Relaxed structures from a DFT study of 4H-SiC (P63mc) with Al on 0.781% of the C sites (3.8×10²⁰ cm⁻³); periodic array of neutral dopants, site beside 4 Si (quasi-cubic), at the undoped r2SCAN lattice

They can include metastable forms, forms that only their symmetry keeps from distorting, and reference structures, such as a clean host or a free molecule. Many lattices were held, and may come from another functional.

A doped cell (1 Al, 127 C and 128 Si atoms, net moment 1 μB), relaxed in r2SCAN on the undoped crystal's lattice:
256
Lattice="12.3113 0 0 -6.1556 10.6619 0 0 0 20.1545" pbc="T T T"
Si 0 0 0.004
Si 3.079 0.001 0.004
Si 6.156 0.001 0.006
Si 9.232 0.001 0.004
Si -1.54 2.666 0.004
Si 1.54 2.666 0.004
Si 4.619 2.667 0.008
Si 7.692 2.667 0.008
Si -3.079 5.33 0.006
Si 0 5.332 0.002
Si 3.079 5.33 0.006
Si 6.156 5.328 0.008
Si -4.617 7.995 0.004
Si -1.538 7.996 0.002
Si 1.538 7.996 0.002
Si 4.617 7.995 0.004
C 0 0 1.886
C 3.079 0 1.888
C 6.156 0 1.889
C 9.232 0 1.888
C -1.54 2.667 1.888
C 1.54 2.667 1.888
C 4.618 2.666 1.892
C 7.693 2.666 1.892
C -3.078 5.331 1.889
C 0 5.333 1.886
C 3.078 5.331 1.889
C 6.156 5.329 1.892
C -4.616 7.995 1.888
C -1.537 7.995 1.886
C 1.537 7.995 1.886
C 4.616 7.995 1.888
Si 0 1.778 2.513
Si 3.079 1.778 2.517
Si 6.156 1.777 2.522
Si 9.232 1.778 2.517
Si -1.538 4.445 2.516
Si 1.538 4.445 2.516
Si 4.616 4.443 2.522
Si 7.695 4.443 2.522
Si -3.075 7.107 2.516
Si 0 7.108 2.519
Si 3.075 7.107 2.516
Si 6.156 7.107 2.517
Si -4.616 9.773 2.513
Si -1.537 9.771 2.516
Si 1.537 9.771 2.516
Si 4.616 9.773 2.513
C 0 1.779 4.401
C 3.079 1.778 4.407
C 6.156 1.776 4.414
C 9.232 1.778 4.407
C -1.538 4.448 4.404
C 1.538 4.448 4.404
C 4.616 4.443 4.414
C 7.695 4.443 4.414
C -3.072 7.106 4.404
C 0 7.108 4.412
C 3.072 7.106 4.404
C 6.156 7.107 4.407
C -4.615 9.772 4.401
C -1.534 9.77 4.404
C 1.534 9.77 4.404
C 4.615 9.772 4.401
Si 0 0 5.017
Si -1.538 2.673 5.018
Si 1.538 2.673 5.018
Si 4.616 2.665 5.036
Si 7.695 2.665 5.036
Si -3.076 5.332 5.034
Si 0 5.333 5.034
Si 3.076 5.332 5.034
Si 6.156 5.331 5.036
Si -4.61 7.993 5.018
Si -1.537 7.996 5.034
Si 1.537 7.996 5.034
Si 4.61 7.993 5.018
Si -3.071 10.657 5.018
Si 0 10.66 5.034
Si 3.071 10.657 5.018
C 0 0 6.903
C -1.54 2.682 6.894
C 1.54 2.682 6.894
C 4.617 2.666 6.923
C 7.694 2.666 6.923
C -3.076 5.332 6.922
C 0 5.333 6.924
C 3.076 5.332 6.922
C 6.156 5.331 6.923
C -4.603 7.988 6.894
C -1.537 7.995 6.924
C 1.537 7.995 6.924
C 4.603 7.988 6.894
C -3.063 10.655 6.894
C 0 10.66 6.922
C 3.063 10.655 6.894
Si 1.569 0.906 7.49
Si 4.619 0.888 7.55
Si 7.693 0.888 7.55
Si 10.742 0.906 7.49
Si 0 3.554 7.543
Si 3.078 3.556 7.55
Si 9.233 3.556 7.55
Si 4.615 6.218 7.55
Si 7.696 6.218 7.55
Si -3.078 8.885 7.543
Si 3.078 8.885 7.543
Si 6.156 8.85 7.49
Si 6.156 3.554 7.557
Si -1.539 6.22 7.556
Si 1.539 6.22 7.556
Si 0 8.885 7.556
C 1.591 0.919 9.352
C 4.62 0.888 9.446
C 7.692 0.888 9.446
C 10.72 0.919 9.352
C 0 3.552 9.445
C 3.079 3.557 9.446
C 9.233 3.557 9.446
C 4.615 6.217 9.446
C 7.697 6.217 9.446
C 6.156 8.825 9.352
C -3.079 8.886 9.445
C 3.079 8.886 9.445
C 6.156 3.554 9.453
C -1.539 6.22 9.452
C 1.539 6.22 9.452
C 0 8.885 9.452
Si 0 0 9.74
Si 3.078 0.001 10.062
Si 6.156 0.001 10.072
Si 9.234 0.001 10.062
Si 1.54 2.665 10.062
Si 4.615 2.665 10.074
Si 7.696 2.665 10.074
Si 10.771 2.665 10.062
Si 0 5.33 10.075
Si 3.079 5.33 10.072
Si 6.156 5.333 10.074
Si 9.232 5.33 10.072
Si -1.54 7.997 10.075
Si 1.54 7.997 10.075
Si 4.618 7.996 10.062
Si 7.693 7.996 10.062
Al 0 0 11.915
C 3.146 0.007 11.963
C 6.156 0.004 11.961
C 9.165 0.007 11.963
C 1.58 2.721 11.963
C 4.618 2.666 11.968
C 7.693 2.666 11.968
C 10.732 2.721 11.963
C 0 5.334 11.969
C 3.082 5.329 11.961
C 6.156 5.33 11.968
C 9.23 5.329 11.961
C 4.589 7.933 11.963
C 7.722 7.933 11.963
C -1.536 7.995 11.969
C 1.536 7.995 11.969
Si 3.083 1.78 12.611
Si 6.156 1.779 12.598
Si 9.228 1.78 12.611
Si 4.619 4.441 12.598
Si 7.693 4.441 12.598
Si -1.558 4.47 12.6
Si 1.558 4.47 12.6
Si -3.063 7.078 12.6
Si 0 7.108 12.599
Si 3.063 7.078 12.6
Si 6.156 7.102 12.611
Si -1.505 9.776 12.6
Si 1.505 9.776 12.6
Si 0 2.057 12.726
Si -4.374 9.633 12.726
Si 4.374 9.633 12.726
C 3.074 1.775 14.509
C 6.156 1.777 14.496
C 9.237 1.775 14.509
C -1.543 4.448 14.499
C 1.543 4.448 14.499
C 4.617 4.442 14.496
C 7.694 4.442 14.496
C -3.075 7.101 14.499
C 0 7.108 14.495
C 3.075 7.101 14.499
C 6.156 7.113 14.509
C -1.532 9.774 14.499
C 1.532 9.774 14.499
C 0 1.831 14.583
C -4.57 9.746 14.583
C 4.57 9.746 14.583
Si 0 0 15.11
Si 6.156 0.003 15.127
Si 4.618 2.666 15.123
Si 7.694 2.666 15.123
Si 0 5.332 15.122
Si 3.08 5.33 15.127
Si 6.156 5.33 15.123
Si 9.231 5.33 15.127
Si -1.538 7.996 15.122
Si 1.538 7.996 15.122
Si 3.101 0.002 15.159
Si 9.21 0.002 15.159
Si 1.553 2.684 15.159
Si 10.759 2.684 15.159
Si 4.607 7.975 15.159
Si 7.704 7.975 15.159
C 0 0 17.008
C 3.088 0.005 17.035
C 6.156 0.003 17.014
C 9.223 0.005 17.035
C 1.549 2.672 17.035
C 4.619 2.667 17.012
C 7.693 2.667 17.012
C 10.763 2.672 17.035
C 0 5.331 17.01
C 3.08 5.33 17.014
C 6.156 5.329 17.012
C 9.231 5.33 17.014
C -1.539 7.996 17.01
C 1.539 7.996 17.01
C 4.616 7.985 17.035
C 7.695 7.985 17.035
Si 1.54 0.889 17.648
Si 10.772 0.889 17.648
Si 0 3.557 17.649
Si 6.156 3.554 17.643
Si -1.54 6.219 17.641
Si 1.54 6.219 17.641
Si -3.075 8.884 17.649
Si 0 8.886 17.641
Si 3.075 8.884 17.649
Si 6.156 8.884 17.648
Si 4.622 0.893 17.654
Si 7.689 0.893 17.654
Si 3.085 3.556 17.654
Si 9.227 3.556 17.654
Si 4.618 6.212 17.654
Si 7.693 6.212 17.654
C 1.539 0.888 19.538
C 4.62 0.892 19.542
C 7.692 0.892 19.542
C 10.773 0.888 19.538
C 0 3.556 19.538
C 3.082 3.555 19.542
C 6.156 3.554 19.535
C 9.229 3.555 19.542
C -1.54 6.219 19.533
C 1.54 6.219 19.533
C 4.618 6.215 19.542
C 7.693 6.215 19.542
C -3.076 8.884 19.538
C 0 8.886 19.533
C 3.076 8.884 19.538
C 6.156 8.885 19.538

A doped cell (1 Al, 127 C and 128 Si atoms, net moment 1 μB), relaxed in r2SCAN on the undoped crystal's lattice:
256
Lattice="12.3113 0 0 -6.1556 10.6619 0 0 0 20.1545" pbc="T T T"
Si 0.004 0.002 0.014
Si 3.085 -0.001 0.02
Si 6.149 -0.001 0.02
Si 9.229 0.002 0.014
Si -1.539 2.668 0.009
Si 1.542 2.672 0.02
Si 4.617 2.665 0.011
Si 7.692 2.672 0.02
Si -3.078 5.331 0.003
Si 0 5.331 0.003
Si 3.074 5.325 0.02
Si 6.159 5.325 0.02
Si -4.615 7.995 0.009
Si -1.539 7.996 0.003
Si 1.537 7.995 0.009
Si 4.617 7.991 0.014
C 0.001 0.001 1.897
C 9.232 0.001 1.897
C -1.539 2.668 1.894
C 1.538 2.67 1.901
C 4.617 2.665 1.895
C 7.695 2.67 1.901
C -3.077 5.332 1.89
C -0.001 5.332 1.89
C 3.074 5.329 1.901
C 6.16 5.329 1.901
C -4.615 7.995 1.894
C -1.539 7.995 1.89
C 1.537 7.995 1.894
C 4.617 7.995 1.897
C -3.074 10.659 1.901
C -0.003 10.659 1.901
Si -0.001 1.778 2.524
Si 3.078 1.777 2.525
Si 6.156 1.777 2.525
Si 9.234 1.778 2.524
Si -1.539 4.444 2.522
Si 1.535 4.445 2.527
Si 4.617 4.442 2.525
Si 7.698 4.445 2.527
Si -3.076 7.107 2.522
Si -0.001 7.107 2.522
Si 3.076 7.108 2.524
Si 6.157 7.108 2.524
Si -4.616 9.772 2.524
Si -1.539 9.769 2.527
Si 1.538 9.772 2.524
Si 4.617 9.773 2.523
C -0.001 1.778 4.414
C 3.078 1.777 4.415
C 6.156 1.777 4.415
C 9.234 1.778 4.414
C -1.539 4.444 4.414
C 1.536 4.444 4.415
C 4.617 4.442 4.415
C 7.698 4.444 4.415
C -3.076 7.107 4.414
C -0.002 7.107 4.414
C 3.077 7.108 4.414
C 6.157 7.108 4.414
C -4.616 9.772 4.414
C -1.539 9.77 4.415
C 1.538 9.772 4.414
C 4.617 9.773 4.413
Si 0 0 5.033
Si 9.233 0 5.033
Si -1.539 2.668 5.035
Si 1.538 2.668 5.034
Si 4.617 2.665 5.037
Si 7.696 2.668 5.034
Si -3.077 5.332 5.04
Si -0.001 5.332 5.04
Si 3.075 5.331 5.034
Si 6.158 5.331 5.034
Si -4.615 7.995 5.035
Si -1.539 7.995 5.04
Si 1.537 7.995 5.035
Si 4.617 7.996 5.033
Si -3.076 10.66 5.034
Si -0.002 10.66 5.034
C 0.002 0.001 6.915
C 9.231 0.001 6.915
C -1.539 2.669 6.919
C 1.539 2.67 6.916
C 4.617 2.665 6.922
C 7.695 2.67 6.916
C -3.077 5.331 6.927
C -0.001 5.331 6.927
C 3.074 5.329 6.916
C 6.16 5.329 6.916
C -4.614 7.995 6.919
C -1.539 7.995 6.927
C 1.536 7.995 6.919
C 4.617 7.994 6.915
C -3.074 10.659 6.916
C -0.004 10.659 6.916
Si 1.548 0.894 7.534
Si 7.685 0.894 7.534
Si 10.772 0.892 7.54
Si 4.617 6.208 7.534
Si 3.075 8.883 7.54
Si 6.159 8.883 7.54
Si 4.617 0.888 7.55
Si 0 3.554 7.554
Si 3.078 3.554 7.55
Si 6.156 3.554 7.55
Si 9.234 3.554 7.554
Si -1.539 6.219 7.558
Si 1.539 6.219 7.554
Si 7.695 6.219 7.554
Si -3.078 8.885 7.554
Si 0 8.885 7.554
C 1.56 0.901 9.411
C 4.617 0.889 9.443
C 7.674 0.901 9.411
C 10.772 0.893 9.426
C 0 3.554 9.45
C 3.079 3.553 9.443
C 6.155 3.553 9.443
C 9.233 3.554 9.45
C 1.539 6.219 9.45
C 4.617 6.195 9.411
C 7.694 6.219 9.45
C -3.078 8.885 9.45
C 0 8.885 9.45
C 3.074 8.883 9.426
C 6.159 8.883 9.426
C -1.539 6.219 9.453
Si 0.027 0.015 10.012
Si 9.207 0.015 10.012
Si 4.617 7.966 10.012
Si 3.08 0.004 10.064
Si 6.153 0.004 10.064
Si 1.544 2.665 10.064
Si 4.617 2.665 10.068
Si 7.69 2.665 10.064
Si 10.772 2.662 10.071
Si -3.079 5.33 10.075
Si 0.001 5.33 10.075
Si 3.08 5.327 10.064
Si 6.153 5.327 10.064
Si -1.539 7.997 10.075
Si 1.542 7.998 10.071
Si 7.692 7.998 10.071
C 0.052 0.03 11.865
C 9.182 0.03 11.865
C 4.617 7.937 11.865
C 3.082 0.004 11.955
C 6.152 0.004 11.955
C 1.544 2.667 11.955
C 4.617 2.665 11.959
C 7.689 2.667 11.955
C 10.772 2.66 11.967
C -3.079 5.33 11.966
C 0.001 5.33 11.966
C 3.079 5.326 11.955
C 6.154 5.326 11.955
C -1.539 7.997 11.966
C 1.543 7.999 11.967
C 7.69 7.999 11.967
Si 4.617 9.773 12.266
Si 0.01 1.773 12.581
Si 3.08 1.778 12.59
Si 6.154 1.778 12.59
Si 9.224 1.773 12.581
Si -1.539 4.44 12.597
Si 1.542 4.441 12.591
Si 4.617 4.44 12.59
Si 7.691 4.441 12.591
Si -3.08 7.109 12.597
Si 0.002 7.109 12.597
Si 3.086 7.102 12.581
Si 6.147 7.102 12.581
Si -4.615 9.784 12.581
Si -1.539 9.777 12.591
Si 1.538 9.784 12.581
C 0.035 1.836 14.487
C 3.083 1.78 14.492
C 6.15 1.78 14.492
C 9.198 1.836 14.487
C -1.539 4.443 14.493
C 1.538 4.443 14.49
C 4.617 4.436 14.492
C 7.696 4.443 14.49
C 3.044 7.048 14.487
C 6.19 7.048 14.487
C -3.077 7.107 14.493
C -0.001 7.107 14.493
C -4.548 9.774 14.487
C -1.539 9.772 14.49
C 1.47 9.774 14.487
Al 4.617 9.773 14.463
Si 3.111 0.006 15.122
Si 6.122 0.006 15.122
Si -1.539 2.667 15.117
Si 1.561 2.692 15.122
Si 4.617 2.665 15.12
Si 7.673 2.692 15.122
Si -3.078 5.331 15.115
Si 0 5.331 15.115
Si 3.066 5.299 15.122
Si 6.168 5.299 15.122
Si -4.615 7.995 15.117
Si -1.539 7.996 15.115
Si 1.537 7.995 15.117
Si 0.247 0.142 15.255
Si 8.987 0.142 15.255
Si 4.617 7.711 15.255
C 3.084 0.004 17.017
C 6.15 0.004 17.017
C -1.539 2.664 17.008
C 1.546 2.668 17.017
C 4.617 2.665 17.014
C 7.688 2.668 17.017
C -3.079 5.33 17.006
C 0.001 5.33 17.006
C 3.079 5.324 17.017
C 6.155 5.324 17.017
C -4.618 7.997 17.008
C -1.539 7.997 17.006
C 1.541 7.997 17.008
C 0.043 0.025 17.106
C 9.191 0.025 17.106
C 4.617 7.947 17.106
Si 0.002 3.554 17.641
Si 9.231 3.554 17.641
Si -1.539 6.219 17.636
Si 1.54 6.217 17.641
Si 7.694 6.217 17.641
Si -3.076 8.886 17.641
Si -0.002 8.886 17.641
Si 1.569 0.906 17.695
Si 4.617 0.89 17.651
Si 7.664 0.906 17.695
Si 10.772 0.897 17.662
Si 3.079 3.553 17.651
Si 6.154 3.553 17.651
Si 4.617 6.185 17.695
Si 3.07 8.881 17.662
Si 6.163 8.881 17.662
C 4.617 0.889 19.543
C 10.772 0.891 19.55
C 0.001 3.553 19.536
C 3.079 3.554 19.543
C 6.155 3.554 19.543
C 9.232 3.553 19.536
C -1.539 6.219 19.531
C 1.54 6.219 19.536
C 7.693 6.219 19.536
C -3.078 8.887 19.536
C 0 8.887 19.536
C 3.076 8.884 19.55
C 6.158 8.884 19.55
C 1.556 0.898 19.572
C 7.678 0.898 19.572
C 4.617 6.2 19.572
